First-principles data

| compound | space group | system | method | density of states within about 0.2 eV of the Fermi energy [states/eV per atom] |
|---|---|---|---|---|
| tetragonal ordered Ta1.5Nb0.5Mo(110) | P4/mmm, No. 123 | 9.1-Å-thick slab | SG4 | 0.986 |